{"formula": "CoAgCu2", "sg": "R3m", "case": "(11-20) surface, 3.9 Å film", "xc": "GGA-PBEsol", "E_vac − E_F [eV]": 4.5}
{"formula": "Ni6GaAl5", "sg": "Cmmm", "case": "(010) surface, 12.2 Å film", "xc": "HSE", "E_vac − E_F [eV]": 4.8}
{"formula": "Sc4C2F3", "sg": "P-3m1", "case": "2D form, 1L nanosheet", "xc": "rVV10", "E_vac − E_F [eV]": 4.0}
{"formula": "Zn3Ag2Au6", "sg": "C2/m", "case": "(100) facet, film thickness 13.9 Å", "xc": "r²SCAN", "E_vac − E_F [eV]": 4.6}
{"formula": "In2Hf", "case": "(010)-oriented film, roughly 14 Å in thickness, outermost In sites occupied by Cd", "xc": "GGA-PBEsol", "E_vac − E_F [eV]": 4.2}
{"formula": "W4B3", "case": "(010) film, about 8 Å thick", "xc": "r²SCAN", "E_vac − E_F [eV]": 4.7}
{"formula": "In2IrO6", "sg": "Pnnm", "case": "(001) facet, film thickness 13.1 Å", "xc": "HISS+SOC", "E_vac − E_F [eV]": 5.6}
{"formula": "Ni3Sn-type AlLa3", "sg": "P63/mmc", "case": "(0001) facet, film thickness 10.7 Å", "xc": "r²SCAN", "E_vac − E_F [eV]": 3.2}
{"formula": "Ti3C2O", "sg": "C2/m", "case": "(010) facet, film thickness 13.6 Å", "xc": "GGA-PBEsol", "E_vac − E_F [eV]": 3.2}
{"formula": "Ga2Pt2Ca", "sg": "I4/mmm", "case": "(100) facet, film thickness 6.1 Å", "xc": "r²SCAN", "E_vac − E_F [eV]": 3.9}
{"formula": "Mg5AgIn4", "sg": "P4/mmm", "case": "(110) surface, 9.2 Å film", "xc": "HSEsol", "remark": "doubtful: the run may have ended in a false, metastable or unconverged electronic or spin state", "E_vac − E_F [eV]": 4.0}
{"formula": "NbTi4N4", "sg": "I4/m", "case": "(100) facet, film thickness 6.7 Å", "xc": "r²SCAN+rVV10", "E_vac − E_F [eV]": 2.9}
{"formula": "RbKNaSb", "sg": "P-3m1", "case": "(10-10) surface, 14.6 Å film", "xc": "GGA-PBEsol", "E_vac − E_F [eV]": 2.4}
{"formula": "vanadium(IV) oxide", "case": "(110)-oriented film, ~13 Å thick", "xc": "r²SCAN", "E_vac − E_F [eV]": 5.7}
{"formula": "BaIn4Bi2", "sg": "P42/mnm", "case": "(001) surface, 8.0 Å film", "xc": "GGA-PBEsol", "E_vac − E_F [eV]": 3.6}
{"formula": "AlGa4As5", "sg": "I-4", "case": "(100) facet, film thickness 4.5 Å", "xc": "GGA-PBEsol", "remark": "doubtful", "E_vac − E_F [eV]": 4.7}